1. K2SnBr3I3 [#42]: DFT (LDA) volume 34.4 Å³/atom